Computed values

| Crystal | Case | Theory | Remark | Change in adsorbate binding energy from the clean surface (positive = weakened, negative = strengthened) [eV] |
|---|---|---|---|---|
| CH3CHOH adsorbed on Rh(111) precovered with 9.9 F per nm² | 1.01 nm² cell | rev-vdW-DF2 | this method missed its lab check on clean surfaces; includes a transfer of charge that depends on the cell, and is probably overstated; it binds differently on the clean surface | -1.26 |
| adsorbed B atom on B-precovered Mo(110), precoverage 24.0 × 10¹⁴ cm⁻² | surface cell area 1.75 nm² | rev-vdW-DF2 | this method missed its lab check on clean surfaces; the search may have missed a lower arrangement of the layer; the clean surface's cell may differ in width | -1.05 |